formula & symmetry & system & method & remark & result \\
\hline
OsSi & Pm-3m, cubic & freestanding 2.97-nm-thick (111)-oriented thin film, 35 atomic layers, both faces Si-terminated, 300 K, current along [1-21] & r2SCAN meta-GGA & not checked against measurements & conductance per unit width in the ballistic limit 14.5 G₀/nm; ballistic Landauer conductance per cross-sectional area G/A 0.378 ×10¹⁵ S/m²; ballistic conductance per unit area relative to bulk 0.817; ratio of electrical conductivity to that of the bulk for a common constant relaxation time 0.570 \\
AlSc & Pm-3m, cubic & freestanding 0.48-nm-thick (110)-oriented thin film, 2 atomic layers, 300 K, current along [1-10] & RPBE on rescaled r²SCAN geometries & not checked against measurements & ballistic conductance per unit width for a Fermi level shift of -0.2 eV 3.70 G₀/nm; ballistic conductance per unit width for a Fermi level shift of -0.1 eV 4.17 G₀/nm; ballistic conductance per unit width for a Fermi level shift of +0.1 eV 4.44 G₀/nm; ballistic conductance per unit width for a Fermi level shift of +0.2 eV 3.62 G₀/nm \\